{"compound": "SnZnCu2S4", "space_group": "I-4", "method": "mTASK", "calculated bandgap [eV]": 1.08}